Calculations on Sr₂La₃Nb₃O₁₄ in C2, #5 with DFT-HSE06 yield a magnetic moment of 0.00 μB per atom. Calculations on PaRuGe in P2₁/m, #11 with DFT-r2SCAN yield a crystallographic density Dx of 11.84 g/cm³, a ΔE vs. competing phases of -4 meV atom⁻¹, an E_coh per atom of 6.21 eV per atom and a density of states at the Fermi level of 0.74 per eV per atom. With DFT-r2SCAN, we obtain for SnBi₂Sb₂ in P3̄m1, #164 a volume per atom of 33.0 A^3/atom. Calculations on MnCrVO₆ in P4₂nm, #102 with r2SCAN+U yield a modulus of rigidity of 111 GPa and a modulus of elasticity of 289 GPa. With DFT-r2SCAN, we obtain for La₂MoO₆ (102) in I4̄2m, #121 a specific surface energy of 0.66 J/m^2. Calculations on La₂CuSiSe in P6₃/mmc, #194 with DFT-r2SCAN yield an E_form of -1.36 eV per atom. Calculations on Ba₂SnSbO₆ in Fm3̄m, #225 with r2SCAN+rVV10 yield a width of the transparency window above the lowest plasmon of 3.04 eV, a bandwidth of hyperbolic dispersion of 0.00 eV, a chroma C* of 31, a lightness index L* of 18, an a* value of 30 and a colour coordinate b* of -10. With DFT-r2SCAN, we obtain for Ba₂SrTe₃ in Immm, #71 a volume per atom of 42.0 A^3/atom. With r2SCAN, from the Fermi surface, we obtain for Ag3Au2In in R32 a ⟨ħω_p⟩ of 7.53 eV. Calculations on the (310) facet of ditantalum nitride (Ta₂N) in P4₂/mnm, #136 with DFT-r2SCAN yield a specific surface energy of 2.59 J/m^2. With r2SCAN+U, we obtain for K5Ni2O4F in P4/ncc a volume per atom of 20.1 A^3/atom. Calculations on Th2CN in R-3m with DFT-r2SCAN yield an incompressibility of 170 GPa.